Computed values

(001) Ca2RhF8 surface (C2/m), d_slab = 4.2 Å / PBEsol / calculated band gap 0.00 eV
Pd2Al (Pnma) / v2-sregTM / DOS within ~0.4 eV of EF 0.357 states/eV per atom
KB2TaO6 (Pmn21), S substituting for O (site 2 of 4), 1 in 24 / HSE06 / calculated largest energy gap near the Fermi level 4.063 eV / calculated occupied-unoccupied gap 4.063 eV
galena (lead sulfide), Re(Pb), 1 out of 16 / r²SCAN (remark: doubtful) / net spin magnetisation per cell 4.936 Bohr magnetons